First-principles data

a-InGaZnO4 (cooling rate 3 K/ps), O atom (bonded to 1 In, 1 Ga and 2 Zn; to 1 In, 1 Ga and 1 Zn without the defect; 3.80 Å from the defect) at interstitial H (charge +1; as a hydroxyl; nearest metals In at 2.6 Å, Zn at 2.6 Å, In at 2.6 Å, Ga at 2.7 Å and Zn at 2.9 Å) by r2SCAN (remark: not checked against measurements; a learned potential made the glass; includes a lasting rearrangement of the glass; without the cell's charged background, about 0.2 eV higher per unit of positive charge; with the core hole its sign may differ) → initial-state O 1s binding-energy shift (relative to its element's mean in the defect-free film) 0.21 eV, initial-state O 1s binding-energy shift (relative to the same atom without the defect) 0.22 eV